Calculated properties

## P diffusion along the (11-21)[1-100] symmetric tilt grain boundary in hcp Ru
DFT-PBEsol results
remark: the same calculation in r2SCAN missed its lab check
migration barrier of the pair of substitutional P and a vacancy on Ru sites (along [1-100]): 1.50 eV
migration barrier of the pair of substitutional P and a vacancy on Ru sites (along [11-2-6]): 1.66 eV
migration barrier of the P interstitial or interstitialcy (along [1-100]): 1.03 eV
migration barrier of the P interstitial or interstitialcy (along [11-2-6]): 1.16 eV

## hydroxylated rutile SnO2(110), with 4.7 terminal OH and 4.7 bridging OH per nm², ordered monolayer of the aminosilane C8H21NSi (O-H* + R-SiMe2(NMe2) → O-SiMe2R* + HNMe2, R = butyl), coverage 2.33 molecules nm⁻², 1 per surface cell
rev-vdW-DF2 results
remark: this kind of calculation missed its lab check; sensitive to the slab's thickness; such tilts were far too large
tilt of the tails from the surface normal: 40 degrees

## MgZnO2 (Pmc21) with Sb on 6.25% of the Zn sites (1.3×10²¹ cm⁻³), ordered alloy, periodic array of neutral dopants, at the undoped r2SCAN lattice, site symmetry m, no spin-orbit coupling
LAK on r2SCAN geometries results
remark: not checked against measurements; another form is close in energy, and other methods may prefer it
shift on doping of the lowest level into which the conduction band edge splits: -2.051 eV
spectral weight of the lowest level into which the conduction band edge splits: 18 %
shift on doping of the second-lowest level into which the conduction band edge splits: 0.347 eV
spectral weight of the second-lowest level into which the conduction band edge splits: 76 %

## a single Mn adatom at an A step (with a square microfacet) of Hf(0001)
r2SCAN+rVV10 results
remark: functionals disagree on its spin; the slab's magnetism may be an artefact
energy at the step's foot relative to the terrace: -0.669 eV

## bare (11-20) face of 4H-SiC, surface Si atom (bonded to 3 C, and to Cl of the adsorbate; 0.1 Å below the adsorbate-free surface's top heavy atom) beside intact adsorbed SiMe3Cl, at a coverage of 0.93/nm²
r2SCAN ΔSCF on r2SCAN+rVV10 geometries results
remark: its lab check passed, but had no case like this; at best metastable, as a reacted form is lower
core-level Si 2p3/2 binding energy (from the vacuum level of the adsorbate-free surface, calibrated to one measured line): 105.88 eV
core-level Si 2p3/2 binding-energy shift (relative to the substrate's own line): 0.35 eV
initial-state part of the Si 2p3/2 shift (relative to the substrate's own line): 0.26 eV
final-state (screening) part of the Si 2p3/2 shift (relative to the substrate's own line): 0.09 eV

## rhodium silicide (No. 62), Br_i, energetically most favorable site, Br dislodges Si and takes its place, 6 Rh and 4 Si around Br, host Si moved off regular sites
DFT-r2SCAN results
Bader charge of Br: -0.26 e
Bader volume of Br: 17.2 Å³

## aminated monoclinic HfO2(001) slab with 3.8 NH2 and 3.8 OH per nm², both in bridge sites, C atom (in C6O6W; bonded to O and W; C-O 1.15 Å, C-W 2.02 Å) of reacted W(CO)6 (turned into C6H2NO6W (with NH2 from the slab, on Hf)), at a coverage of 0.95/nm²
r2SCAN+rVV10 results
remark: the surface is metastable, as it has a lower form; other products may be lower
height above the adsorbate-free surface's top heavy atom: 4.0 Å

## β-Si3N4(0001) with 6.0 NH2 and 6.0 NH per nm², band of the rock of NH2 bonded to Si (4 modes per cell) at the reacting site before the step Ru(chd)(CO)3 → Ru(chd)(CO)2* + CO (chd = 1,3-cyclohexadiene), 1.5 nm² cell
DFT-PBEsol results
remark: not checked against measurements; less sure, as it couples to atoms that were held; rough, from few k-points
infrared intensity (per cell, summed over both in-plane directions): 660 km/mol